Calculated properties

Compound  Symmetry  System  Method  Remark  Common logarithm of the permeability coefficient in atoms per metre per second at 100 °C  Common logarithm of the permeability coefficient in atoms per metre per second at 400 °C  Common logarithm of the permeability coefficient in atoms per metre per second at 800 °C
TaN  P-62m, No. 189  F diffusing interstitially, kick-out of N by F, fastest direction, nearly isotropic, 1 bar F2, dilute limit, no compound formation  r2SCAN + harmonic transition-state theory  not checked against measurements; a lower path may have been missed; beyond the dilute limit, so only a formal value  -27.9  -7.3  2.2